Relaxed structures from a DFT study of a free-standing (001) film of 6 cation layers cut from monoclinic (P21/c) HfO2; 2×1 cell, bare, doped with 2 Sm for Hf and 1 O vacancy per 53 Å² cell

They can include metastable forms, forms that only their symmetry keeps from distorting, and reference structures, such as a clean host or a free molecule. Many lattices were held, and may come from another functional. Learned potentials proposed many of the starting structures, and made any amorphous part.

A film (22 Hf, 47 O and 2 Sm atoms), relaxed in r2SCAN+rVV10:
71
Lattice="10.1736 0 0 0 5.1829 0 0 0 29.3" pbc="T T F"
O 4.031 1.531 7.012
O 9.114 1.532 6.997
O 1.245 4.188 7.354
O 6.324 4.189 7.355
Hf 2.808 0.253 7.92
Hf 7.892 0.256 7.909
Hf 0.072 2.78 8.156
Hf 5.157 2.784 8.165
O 1.579 1.566 8.66
O 6.662 1.564 8.663
O 3.577 3.885 9.075
O 8.667 3.888 9.059
O 3.945 1.219 9.579
O 9.034 1.223 9.556
O 0.798 3.515 10.089
O 5.887 3.527 10.096
Hf 2.473 2.384 10.478
Hf 7.561 2.383 10.467
Hf 4.711 4.967 10.872
Hf 9.805 4.972 10.851
O 1.282 0.934 11.225
O 6.351 0.949 11.241
O 3.134 3.884 11.813
O 8.221 3.887 11.795
O 3.6 1.367 12.147
O 8.689 1.359 12.104
O 0.366 4.299 12.74
O 5.448 4.289 12.772
Hf 2.062 0.234 13.083
Hf 7.147 0.241 13.071
Hf 4.261 2.824 13.522
Hf 9.36 2.82 13.473
O 0.882 1.712 13.799
O 5.941 1.699 13.84
O 7.786 3.923 14.442
O 2.708 3.932 14.469
O 8.279 1.269 14.676
O 3.188 1.252 14.752
O 10.113 3.497 15.332
O 5.002 3.494 15.448
Hf 1.621 2.38 15.689
Hf 6.724 2.392 15.673
Hf 8.949 4.985 16.073
Hf 3.808 4.979 16.162
O 0.454 0.909 16.406
O 5.496 0.919 16.463
O 2.292 3.828 17.088
O 7.353 3.903 17.055
O 7.857 1.381 17.241
O 2.738 1.318 17.352
O 9.733 4.254 17.877
O 4.531 4.35 18.241
Hf 6.35 0.276 18.265
Hf 1.183 0.21 18.357
Hf 8.503 2.872 18.685
Hf 3.314 2.756 18.768
O 10.085 1.629 19.045
O 5.012 1.559 19.17
O 6.834 3.968 19.627
O 1.975 3.998 19.701
O 7.501 1.342 19.826
O 2.28 1.329 19.933
O 9.218 3.752 20.425
Sm 3.964 0.085 20.693
Hf 6.097 2.495 20.994
O 4.166 3.082 20.981
Sm 0.56 2.35 21.078
Hf 7.938 5.04 21.36
O 5.906 0.664 21.76
O 9.464 0.849 22.075
O 7.166 3.459 22.303

A film (22 Hf, 47 O and 2 Sm atoms), relaxed in r2SCAN+rVV10:
71
Lattice="10.1736 0 0 0 5.1829 0 0 0 29.3" pbc="T T F"
O 4.051 1.523 6.981
O 9.148 1.517 6.976
O 1.268 4.176 7.342
O 6.348 4.182 7.329
Hf 2.834 0.244 7.895
Hf 7.921 0.242 7.883
Hf 0.097 2.765 8.139
Hf 5.183 2.772 8.136
O 1.606 1.553 8.644
O 6.696 1.56 8.623
O 8.691 3.87 9.032
O 3.602 3.877 9.053
O 3.975 1.212 9.543
O 9.062 1.203 9.535
O 0.816 3.496 10.088
O 5.91 3.506 10.064
Hf 7.59 2.376 10.436
Hf 2.502 2.369 10.455
Hf 4.738 4.955 10.836
Hf 9.831 4.963 10.84
O 1.31 0.918 11.211
O 6.392 0.924 11.189
O 3.154 3.872 11.794
O 8.253 3.878 11.763
O 3.631 1.349 12.104
O 8.719 1.361 12.087
O 5.48 4.277 12.718
O 0.369 4.321 12.771
Hf 7.178 0.223 13.029
Hf 2.089 0.235 13.069
Hf 4.283 2.818 13.472
Hf 9.395 2.801 13.47
O 0.934 1.742 13.777
O 5.973 1.691 13.773
O 7.831 3.916 14.397
O 2.717 3.919 14.457
O 8.307 1.242 14.657
O 3.226 1.253 14.702
O 5.052 3.519 15.335
O 10.086 3.398 15.433
Hf 6.74 2.388 15.61
Hf 1.676 2.373 15.688
Hf 3.851 4.963 16.109
Hf 8.96 4.975 16.061
O 0.552 0.792 16.315
O 5.511 0.953 16.418
O 7.398 3.855 16.975
O 2.307 3.86 17.092
O 7.854 1.336 17.204
O 2.822 1.367 17.321
O 4.636 4.266 17.99
O 9.641 4.413 18.063
Hf 1.275 0.214 18.254
Hf 6.261 0.301 18.257
Hf 8.517 2.785 18.54
O 0.061 1.757 18.805
Hf 3.459 2.807 18.831
O 5.093 1.65 19.198
O 7.079 4.02 19.504
O 1.759 3.878 19.67
O 7.548 1.316 19.783
O 2.337 1.256 19.901
O 9.099 3.194 20.676
O 4.173 3.606 20.728
Hf 0.731 2.31 20.778
Hf 8.431 5.059 20.923
Sm 6.135 2.759 21.056
O 0.099 0.531 21.512
Sm 2.554 4.832 21.591
O 7.014 4.702 22.147
O 1.714 2.99 22.324

A film (22 Hf, 47 O and 2 Sm atoms), relaxed in r2SCAN+rVV10:
71
Lattice="10.1736 0 0 0 5.1829 0 0 0 29.4" pbc="T T F"
O 4.037 1.54 7.022
O 9.131 1.536 7.018
O 1.25 4.195 7.386
O 6.334 4.197 7.371
Hf 2.819 0.261 7.936
Hf 7.907 0.258 7.926
Hf 0.08 2.782 8.183
Hf 5.168 2.788 8.178
O 1.592 1.573 8.683
O 6.681 1.575 8.668
O 3.587 3.892 9.094
O 8.674 3.888 9.08
O 3.961 1.227 9.583
O 9.048 1.22 9.577
O 0.799 3.51 10.133
O 5.896 3.523 10.107
Hf 2.488 2.386 10.495
Hf 7.576 2.391 10.48
Hf 4.723 4.972 10.878
Hf 9.816 4.98 10.884
O 1.298 0.932 11.248
O 6.375 0.942 11.236
O 3.139 3.889 11.836
O 8.236 3.893 11.815
O 3.617 1.366 12.142
O 8.704 1.378 12.125
O 0.353 4.34 12.814
O 5.466 4.292 12.76
Hf 7.164 0.238 13.074
Hf 2.075 0.251 13.106
Hf 4.273 2.83 13.514
Hf 9.372 2.822 13.514
O 5.962 1.703 13.823
O 0.913 1.76 13.811
O 2.704 3.934 14.496
O 7.805 3.933 14.464
O 3.207 1.266 14.735
O 8.297 1.257 14.684
O 5.037 3.526 15.375
O 10.069 3.426 15.469
Hf 1.65 2.391 15.714
Hf 6.733 2.398 15.658
Hf 3.827 4.969 16.146
Hf 8.952 5.011 16.115
O 0.528 0.821 16.362
O 5.502 0.947 16.449
O 2.265 3.878 17.13
O 7.367 3.889 17.074
O 7.868 1.391 17.21
O 2.789 1.377 17.338
O 4.627 4.214 17.997
O 9.608 4.462 18.117
Hf 6.303 0.207 18.231
Hf 1.23 0.264 18.324
Hf 8.506 2.838 18.673
Hf 3.35 2.823 18.81
O 0.036 1.817 18.881
O 4.967 1.516 19.167
O 7.434 1.318 19.644
O 1.789 3.939 19.701
O 6.929 3.976 19.713
O 2.312 1.321 19.916
Hf 5.928 2.434 20.66
O 4.216 3.477 20.745
O 9.031 3.149 20.825
Hf 0.726 2.405 20.887
Sm 8.316 0.133 21.321
O 0.31 0.605 21.64
Sm 2.657 4.914 21.613
O 6.471 1.272 22.12
O 1.728 3.159 22.382

A film (22 Hf, 47 O and 2 Sm atoms), relaxed in r2SCAN+rVV10:
71
Lattice="10.1736 0 0 0 5.1829 0 0 0 29.5" pbc="T T F"
O 3.826 1.419 6.994
O 8.914 1.417 6.99
O 1.07 4.064 7.288
O 6.15 4.066 7.301
Hf 2.6 0.145 7.899
Hf 7.688 0.147 7.898
Hf 4.969 2.684 8.127
Hf 10.061 2.686 8.118
O 1.352 1.433 8.667
O 6.44 1.435 8.668
O 3.399 3.785 9.036
O 8.489 3.787 9.03
O 3.729 1.124 9.563
O 8.818 1.128 9.56
O 0.652 3.484 10.001
O 5.728 3.472 10.023
Hf 2.269 2.289 10.461
Hf 7.352 2.281 10.461
Hf 4.524 4.867 10.836
Hf 9.616 4.864 10.824
O 1.025 0.916 11.277
O 6.114 0.904 11.276
O 2.954 3.797 11.775
O 8.045 3.79 11.766
O 8.466 1.248 12.127
O 3.388 1.265 12.122
O 0.245 4.081 12.636
O 5.308 4.11 12.679
Hf 1.86 0.132 13.07
Hf 6.935 0.133 13.08
Hf 4.076 2.72 13.497
Hf 9.159 2.729 13.459
O 0.551 1.443 13.935
O 5.672 1.483 13.937
O 2.537 3.832 14.435
O 7.608 3.806 14.41
O 2.973 1.209 14.68
O 8.055 1.163 14.73
O 10.001 3.56 15.222
O 4.932 3.546 15.339
Hf 1.372 2.278 15.676
Hf 6.533 2.273 15.716
Hf 3.678 4.923 16.108
Hf 8.739 4.871 16.111
O 5.094 1.223 16.717
O 10.147 1.135 16.776
O 2.135 3.681 17.04
O 7.321 3.661 17.032
O 2.369 1.066 17.099
O 7.627 1.146 17.323
O 9.748 3.998 17.792
O 4.284 4.44 18.055
Sm 3.774 2.32 18.292
Hf 1.153 5.154 18.326
Hf 8.724 2.395 18.469
Sm 6.267 5.14 18.748
O 0.017 1.307 19.387
O 7.861 3.799 19.654
O 2.513 0.973 19.783
O 5.261 1.82 19.89
O 7.815 1.317 20.228
O 0.68 3.953 20.253
O 5.39 4.377 20.944
Hf 1.298 2.126 21.012
Hf 9.149 5.076 20.971
Hf 6.775 2.905 21.313
Hf 4.392 0.92 21.443
O 0.044 1.116 22.072
O 2.909 2.108 22.097
O 8.193 3.932 22.222
O 5.779 1.699 22.51

A film (22 Hf, 47 O and 2 Sm atoms), relaxed in r2SCAN+rVV10:
71
Lattice="10.1736 0 0 0 5.1829 0 0 0 29.5" pbc="T T F"
O 3.973 1.467 7.007
O 9.046 1.471 7.021
O 1.199 4.122 7.314
O 6.294 4.115 7.317
Hf 2.742 0.198 7.911
Hf 7.823 0.198 7.926
Hf 0.022 2.74 8.145
Hf 5.11 2.734 8.142
O 1.498 1.495 8.671
O 6.574 1.482 8.698
O 3.539 3.836 9.044
O 8.624 3.842 9.063
O 3.872 1.175 9.577
O 8.952 1.182 9.596
O 0.778 3.517 10.036
O 5.87 3.528 10.038
Hf 2.407 2.333 10.474
Hf 7.487 2.334 10.494
Hf 4.667 4.92 10.85
Hf 9.745 4.91 10.85
O 1.177 0.937 11.265
O 6.254 0.959 11.311
O 3.101 3.84 11.778
O 8.177 3.831 11.804
O 3.528 1.309 12.146
O 8.606 1.287 12.176
O 0.367 4.154 12.674
O 5.453 4.161 12.691
Hf 1.999 0.179 13.08
Hf 7.07 0.185 13.119
Hf 4.21 2.782 13.501
Hf 9.322 2.769 13.495
O 0.747 1.545 13.896
O 5.816 1.554 13.959
O 2.686 3.884 14.424
O 7.766 3.865 14.462
O 3.118 1.236 14.737
O 8.166 1.224 14.803
O 5.067 3.603 15.31
O 10.148 3.554 15.274
Hf 1.548 2.265 15.747
Hf 6.64 2.373 15.721
Hf 3.753 4.944 16.117
Hf 8.935 4.905 16.11
O 0.223 0.997 16.564
O 5.354 1.143 16.707
O 2.334 3.712 16.995
O 7.286 3.864 17.111
O 2.675 1.153 17.308
O 7.79 1.322 17.53
O 9.677 3.923 17.823
O 4.656 4.279 17.951
Hf 6.281 0.117 18.295
Sm 1.204 5.104 18.528
Sm 3.573 2.597 18.759
Hf 8.476 2.778 18.825
O 9.992 1.46 19.476
O 5.165 1.207 19.727
O 7.127 4.068 19.778
O 2.028 3.583 19.986
O 7.604 1.575 20.471
O 9.618 3.791 20.55
O 2.422 1.088 20.644
Hf 0.775 2.301 20.95
O 4.606 3.715 20.993
Hf 4.183 0.409 21.228
Hf 8.555 0.037 21.38
Hf 6.318 2.812 21.452
O 9.932 1.138 22.259
O 5.302 1.405 22.466
O 7.383 4.085 22.493

A film (22 Hf, 47 O and 2 Sm atoms), relaxed in r2SCAN+rVV10:
71
Lattice="10.1736 0 0 0 5.1829 0 0 0 29.5" pbc="T T F"
O 3.957 1.448 7.022
O 9.056 1.444 7.009
O 1.203 4.092 7.322
O 6.281 4.1 7.32
Hf 2.733 0.174 7.928
Hf 7.826 0.174 7.914
Hf 0.02 2.71 8.146
Hf 5.105 2.715 8.148
O 1.486 1.46 8.699
O 6.583 1.472 8.673
O 8.622 3.813 9.047
O 3.534 3.818 9.066
O 3.864 1.159 9.596
O 8.957 1.152 9.578
O 0.779 3.503 10.042
O 5.86 3.491 10.041
Hf 2.399 2.311 10.495
Hf 7.491 2.31 10.476
Hf 4.655 4.887 10.853
Hf 9.751 4.897 10.852
O 1.165 0.935 11.31
O 6.263 0.913 11.265
O 3.086 3.81 11.806
O 8.184 3.818 11.781
O 8.612 1.287 12.146
O 3.517 1.266 12.176
O 0.362 4.141 12.693
O 5.448 4.135 12.678
Hf 1.98 0.164 13.119
Hf 7.082 0.158 13.081
Hf 4.23 2.748 13.497
Hf 9.292 2.761 13.502
O 5.831 1.527 13.895
O 0.726 1.534 13.957
O 7.768 3.863 14.426
O 2.674 3.844 14.464
O 8.201 1.214 14.737
O 3.076 1.203 14.803
O 5.055 3.532 15.277
O 10.148 3.58 15.312
Hf 6.631 2.244 15.747
Hf 1.548 2.351 15.72
Hf 3.841 4.884 16.111
Hf 8.834 4.922 16.118
O 5.305 0.975 16.562
O 0.263 1.118 16.704
O 7.412 3.693 16.997
O 2.191 3.842 17.113
O 7.758 1.133 17.308
O 2.696 1.299 17.526
O 4.581 3.905 17.826
O 9.737 4.256 17.951
Hf 1.187 0.097 18.295
Sm 6.283 5.086 18.527
Sm 8.648 2.579 18.763
Hf 3.378 2.757 18.822
O 4.896 1.442 19.47
O 0.062 1.182 19.726
O 2.026 4.042 19.777
O 7.1 3.565 19.991
O 2.501 1.545 20.461
O 7.495 1.067 20.642
O 4.513 3.766 20.553
Hf 5.846 2.279 20.95
O 9.677 3.687 20.986
Hf 9.253 0.381 21.224
Hf 3.448 0.009 21.38
Hf 1.215 2.783 21.446
O 4.825 1.114 22.255
O 0.199 1.376 22.461
O 2.276 4.055 22.491

A film (22 Hf, 47 O and 2 Sm atoms), relaxed in r2SCAN+rVV10:
71
Lattice="10.1736 0 0 0 5.1829 0 0 0 29.4" pbc="T T F"
O 3.874 1.51 7.025
O 8.946 1.517 7.016
O 1.117 4.163 7.299
O 6.203 4.156 7.305
Hf 2.64 0.243 7.925
Hf 7.723 0.246 7.923
Hf 5.018 2.787 8.144
Hf 10.104 2.789 8.132
O 1.389 1.532 8.686
O 6.466 1.519 8.711
O 8.54 3.896 9.05
O 3.452 3.887 9.05
O 3.763 1.228 9.605
O 8.851 1.239 9.589
O 0.705 3.592 10.003
O 5.792 3.599 10.018
Hf 2.304 2.388 10.491
Hf 7.383 2.377 10.495
Hf 9.661 4.964 10.831
Hf 4.57 4.961 10.856
O 1.071 1.01 11.291
O 6.13 1.032 11.34
O 3.013 3.888 11.786
O 8.094 3.892 11.789
O 3.422 1.343 12.195
O 8.496 1.348 12.156
O 0.301 4.169 12.62
O 5.392 4.152 12.658
Hf 1.888 0.219 13.1
Hf 6.98 0.223 13.124
Hf 4.16 2.81 13.521
Hf 9.192 2.846 13.469
O 0.591 1.569 13.91
O 5.691 1.512 14.033
O 2.643 3.93 14.426
O 7.682 3.911 14.458
O 8.11 1.287 14.746
O 2.946 1.278 14.816
O 10.144 3.773 15.183
O 5.065 3.694 15.272
Hf 1.353 2.375 15.681
Hf 6.595 2.346 15.786
Hf 3.738 4.952 16.092
Hf 8.867 5.036 16.151
O 4.985 1.369 16.723
O 10.133 1.417 16.685
O 2.38 3.572 17.018
O 7.535 3.685 17.081
O 7.565 1.107 17.307
O 2.509 0.907 17.55
O 4.639 4.12 17.85
O 9.995 4.284 17.857
Hf 3.837 2.349 18.202
Sm 8.967 2.433 18.556
Hf 1.539 4.737 18.754
Sm 6.456 4.947 18.758
O 5.297 1.679 19.449
O 0.288 1.041 19.644
O 2.579 3.163 19.585
O 7.792 3.709 20.327
O 7.76 1.13 20.368
O 2.667 0.638 20.5
O 0.318 3.691 20.464
O 5.224 4.018 20.764
Hf 9.336 0.043 20.971
Hf 6.24 2.304 21.024
Hf 1.536 2.278 21.203
Hf 3.861 4.914 21.744
O 0.174 1.139 22.25
O 5.152 1.214 22.308
O 2.684 3.422 22.384

A film (22 Hf, 47 O and 2 Sm atoms), relaxed in r2SCAN+rVV10:
71
Lattice="10.1736 0 0 0 5.1829 0 0 0 29.4" pbc="T T F"
O 3.9 1.566 6.986
O 8.961 1.577 7.003
O 1.11 4.232 7.305
O 6.215 4.214 7.305
Hf 2.664 0.3 7.891
Hf 7.742 0.3 7.91
Hf 5.03 2.832 8.127
Hf 10.111 2.841 8.13
O 1.428 1.609 8.64
O 6.492 1.579 8.691
O 3.457 3.932 9.018
O 8.54 3.946 9.05
O 3.795 1.271 9.556
O 8.875 1.286 9.574
O 0.687 3.607 10.029
O 5.787 3.63 10.03
Hf 2.334 2.443 10.449
Hf 7.408 2.435 10.477
Hf 4.591 5.028 10.837
Hf 9.666 5.016 10.833
O 1.115 1.025 11.222
O 6.167 1.072 11.312
O 3.02 3.96 11.742
O 8.09 3.939 11.788
O 3.457 1.436 12.124
O 8.522 1.395 12.145
O 0.273 4.275 12.67
O 5.365 4.27 12.701
Hf 1.932 0.277 13.041
Hf 6.991 0.288 13.112
Hf 4.147 2.875 13.505
Hf 9.214 2.88 13.464
O 0.668 1.664 13.829
O 5.73 1.633 13.997
O 2.626 3.992 14.368
O 7.652 3.951 14.44
O 3.046 1.35 14.697
O 8.109 1.298 14.761
O 10.009 3.616 15.274
O 4.991 3.701 15.415
Hf 1.424 2.381 15.65
Hf 6.612 2.43 15.769
Hf 8.799 5.001 16.123
Hf 3.739 5.118 16.098
O 0.158 1.047 16.546
O 5.211 1.372 16.796
O 2.258 3.837 16.879
O 7.307 3.866 17.094
O 2.434 1.244 17.157
O 7.799 1.347 17.422
O 9.768 4.092 17.882
O 4.195 4.769 18.204
Hf 1.261 0.011 18.293
Sm 3.689 2.542 18.396
Sm 6.305 0.048 18.635
Hf 8.787 2.592 18.731
O 0.108 1.382 19.272
O 2.078 3.73 19.541
O 7.427 3.679 19.818
O 2.503 1.093 20.01
O 7.706 1.209 20.291
O 4.887 3.353 20.267
O 9.818 3.557 20.573
Hf 3.5 4.704 20.838
Hf 1.149 2.315 21.016
O 5.139 0.814 21.154
Hf 6.4 2.504 21.211
Hf 8.688 4.913 21.367
O 10.125 0.97 21.994
O 2.463 3.52 22.041
O 7.419 3.739 22.414

A film (22 Hf, 47 O and 2 Sm atoms), relaxed in r2SCAN+rVV10:
71
Lattice="10.1736 0 0 0 5.1829 0 0 0 29.3" pbc="T T F"
O 8.708 1.386 7.005
O 3.317 1.506 7.182
O 5.755 4.157 7.274
O 0.807 4.044 7.408
Hf 7.36 0.188 7.876
Hf 2.18 0.211 8.148
Hf 9.752 2.679 8.187
Hf 4.623 2.787 8.161
O 6.105 1.526 8.625
O 8.142 3.725 8.795
O 0.874 1.362 9.155
O 3.102 3.88 9.167
O 8.457 1.133 9.53
O 3.375 1.247 9.734
O 5.463 3.631 9.986
O 0.441 3.772 10.117
Hf 7.089 2.453 10.379
Hf 2.058 2.534 10.683
Hf 9.592 0.107 10.915
Hf 4.336 5.041 10.919
O 5.908 1.056 11.295
O 8.002 3.985 11.531
O 0.596 1.649 11.864
O 2.766 4.044 11.881
O 8.197 1.445 11.977
O 3.297 1.52 12.27
O 5.272 4.167 12.658
O 10.024 4.598 12.889
Hf 6.938 0.157 13.009
Hf 9.218 2.743 13.166
Sm 1.853 0.242 13.48
Hf 4.237 2.754 13.659
O 5.767 1.479 13.984
O 7.764 3.772 14.222
O 8.23 1.248 14.508
O 0.377 2.717 14.716
O 2.866 3.864 14.771
O 3.255 1.347 15.063
O 5.302 3.595 15.35
Hf 6.859 2.327 15.665
Sm 9.21 4.823 15.812
Hf 1.812 2.421 16.11
O 1.008 0.562 16.35
Hf 4.128 4.955 16.276
O 5.772 0.944 16.638
O 7.739 3.613 17.044
O 2.84 3.693 17.303
O 8.253 1.104 17.391
O 0.271 3.522 17.501
O 3.042 1.149 17.744
O 5.113 4.087 18.02
Hf 6.705 0.088 18.383
Hf 1.475 5.058 18.364
Hf 8.967 2.594 18.632
Hf 3.932 2.675 18.914
O 0.396 1.336 19.173
O 5.56 1.501 19.295
O 7.626 3.862 19.579
O 2.53 3.97 19.76
O 7.911 1.224 20.128
O 10.096 3.702 20.218
O 2.862 1.369 20.475
O 4.889 3.577 20.674
Hf 6.38 2.321 21.132
Hf 1.254 2.414 21.121
Hf 8.809 4.885 21.178
Hf 3.639 4.916 21.419
O 0.031 1.042 21.899
O 5.245 0.945 22.009
O 7.657 3.597 22.138
O 2.308 3.704 22.295

A film (22 Hf, 47 O and 2 Sm atoms), relaxed in r2SCAN+rVV10:
71
Lattice="10.1736 0 0 0 5.1829 0 0 0 29.3" pbc="T T F"
O 3.815 1.506 6.997
O 8.965 1.545 7.002
O 6.229 4.13 7.221
O 1.104 4.147 7.314
Hf 2.599 0.249 7.935
Hf 7.725 0.242 7.859
Hf 5.024 2.779 8.071
Hf 10.075 2.8 8.168
O 6.439 1.471 8.674
O 1.325 1.496 8.808
O 3.468 3.875 8.984
O 8.565 3.961 8.988
O 3.732 1.207 9.556
O 8.867 1.315 9.571
O 5.813 3.593 9.915
O 0.753 3.725 10.067
Hf 7.338 2.341 10.488
Hf 2.303 2.402 10.478
Hf 4.612 4.957 10.772
Hf 9.642 5.076 10.871
O 6.072 1.016 11.336
O 0.952 1.381 11.611
O 8.177 3.822 11.669
O 3.027 3.91 11.72
O 8.361 1.18 12.068
O 3.496 1.307 12.071
O 5.446 3.982 12.555
O 0.264 4.561 12.79
Hf 2.096 0.077 13.006
Hf 6.991 0.063 13.14
Sm 9.426 2.647 13.376
Hf 4.26 2.676 13.52
O 5.607 1.197 14.09
O 2.712 3.847 14.359
O 7.751 3.819 14.425
O 2.618 1.352 14.558
O 8.182 1.13 14.784
O 5.119 3.363 15.24
O 0.043 3.469 15.385
Hf 6.811 2.369 15.78
Hf 1.677 2.532 15.985
Sm 4.012 5.129 16.048
Hf 9.008 4.939 16.18
O 0.496 0.948 16.455
O 5.646 1.176 16.82
O 7.521 3.797 17.103
O 2.391 3.952 17.199
O 8.039 1.251 17.523
O 2.77 1.459 17.542
O 4.869 4.172 18.03
O 9.876 4.206 17.982
Hf 1.308 0.232 18.445
Hf 6.379 0.269 18.518
Hf 8.656 2.807 18.808
Hf 3.61 2.878 18.853
O 0.122 1.654 19.229
O 5.133 1.592 19.386
O 2.122 4.018 19.737
O 7.219 3.975 19.718
O 2.431 1.338 20.292
O 7.508 1.327 20.265
O 9.587 3.683 20.589
O 4.502 3.708 20.667
Hf 0.878 2.442 21.16
Hf 5.94 2.424 21.217
Hf 3.239 4.997 21.425
Hf 8.338 4.96 21.374
O 9.862 1.054 21.967
O 4.758 1.071 22.078
O 2.001 3.713 22.303
O 7.117 3.703 22.303

A film (22 Hf, 47 O and 2 Sm atoms), relaxed in r2SCAN+rVV10:
71
Lattice="10.1736 0 0 0 5.1829 0 0 0 29.3" pbc="T T F"
O 8.921 1.536 6.979
O 3.775 1.51 7.116
O 6.121 4.147 7.276
O 1.119 4.071 7.461
Hf 7.629 0.273 7.824
Hf 2.595 0.215 8.053
Hf 10.05 2.711 8.211
Hf 4.945 2.801 8.181
O 6.371 1.49 8.704
O 1.249 1.388 8.879
O 8.589 4.026 8.907
O 3.418 3.859 9.147
O 8.731 1.339 9.517
O 3.653 1.159 9.709
O 5.782 3.581 10.016
O 0.555 3.407 10.331
Hf 7.226 2.285 10.557
Hf 9.496 5.012 10.641
Hf 2.192 2.175 10.735
Hf 4.467 4.855 10.948
O 6.069 0.913 11.36
O 0.907 0.759 11.467
O 8.207 3.772 11.698
O 3.033 3.668 11.902
O 8.45 1.063 12.077
O 3.507 1.166 12.26
O 5.474 3.982 12.668
Hf 7.005 0.041 13.164
Sm 9.374 2.633 13.433
Sm 1.899 0.005 13.456
Hf 4.282 2.602 13.61
O 1.259 2.096 13.836
O 5.949 1.491 14.022
O 7.873 3.937 14.546
O 3.075 3.824 14.722
O 8.345 1.248 14.855
O 3.298 1.245 15.029
O 0.332 4.021 15.118
O 5.329 3.59 15.387
Hf 6.864 2.398 15.831
Hf 1.786 2.519 15.832
Hf 9.087 5.006 16.179
Hf 4.092 4.946 16.26
O 0.494 1.154 16.572
O 5.673 1.005 16.675
O 7.612 3.848 17.157
O 2.491 3.941 17.204
O 8.026 1.321 17.547
O 2.89 1.392 17.591
O 9.998 4.182 17.911
O 4.876 4.209 18.073
Hf 1.355 0.286 18.439
Hf 6.451 0.282 18.505
Hf 8.728 2.857 18.809
Hf 3.604 2.858 18.888
O 0.151 1.647 19.295
O 5.232 1.661 19.319
O 7.269 4.006 19.726
O 2.164 4.078 19.752
O 2.497 1.411 20.322
O 7.571 1.353 20.269
O 9.654 3.749 20.575
O 4.535 3.715 20.679
Hf 0.914 2.482 21.19
Hf 6.01 2.463 21.195
Hf 3.287 5.023 21.424
Hf 8.395 5.006 21.389
O 4.837 1.087 22.034
O 9.9 1.108 22.015
O 7.181 3.731 22.301
O 2.042 3.76 22.321

A film (22 Hf, 47 O and 2 Sm atoms), relaxed in r2SCAN+rVV10:
71
Lattice="10.1736 0 0 0 5.1829 0 0 0 29.3" pbc="T T F"
O 3.825 1.533 7.035
O 8.99 1.487 6.993
O 6.149 4.181 7.307
O 1.112 4.148 7.373
Hf 7.733 0.224 7.881
Hf 2.63 0.249 7.964
Hf 4.989 2.791 8.148
Hf 10.097 2.748 8.161
O 6.495 1.553 8.622
O 1.387 1.515 8.769
O 8.509 3.835 8.967
O 3.422 3.891 9.104
O 8.869 1.177 9.548
O 3.783 1.24 9.612
O 5.757 3.571 10.03
O 0.655 3.548 10.132
Hf 7.387 2.386 10.398
Hf 2.34 2.409 10.544
Hf 4.559 4.972 10.879
Hf 9.712 5.022 10.887
O 6.178 0.996 11.246
O 1.095 1.04 11.383
O 8.15 3.864 11.69
O 2.989 3.931 11.852
O 8.502 1.322 12.053
O 3.448 1.398 12.192
O 5.402 4.235 12.678
O 0.208 4.391 12.942
Hf 6.97 0.269 13.086
Hf 1.931 0.362 13.258
Hf 9.173 2.767 13.289
Hf 4.15 2.872 13.56
O 5.813 1.673 13.89
O 0.66 1.84 13.961
O 7.856 3.972 14.349
O 2.715 4.07 14.516
O 8.182 1.484 14.666
O 3.209 1.368 14.807
O 5.119 3.691 15.296
Hf 6.683 2.493 15.739
Sm 1.575 2.524 16.018
Sm 9.03 5.08 16.062
Hf 3.946 5.102 16.196
O 0.928 0.445 16.421
O 5.625 1.034 16.595
O 7.54 3.751 17.127
O 2.745 3.874 17.291
O 8.008 1.265 17.494
O 2.969 1.272 17.654
O 0.016 3.67 17.683
O 4.992 4.139 17.975
Hf 1.44 0.005 18.424
Hf 6.509 0.151 18.445
Hf 8.778 2.699 18.763
Hf 3.776 2.774 18.838
O 0.154 1.352 19.174
O 5.352 1.555 19.309
O 7.389 3.937 19.674
O 2.243 3.808 19.758
O 2.547 1.163 20.313
O 7.671 1.257 20.268
O 9.784 3.604 20.449
O 4.661 3.618 20.642
Hf 1.035 2.324 21.119
Hf 6.104 2.322 21.189
Hf 8.525 4.87 21.308
Hf 3.372 4.861 21.437
O 4.902 0.966 22.028
O 10.017 0.958 21.954
O 7.31 3.609 22.243
O 2.13 3.562 22.307
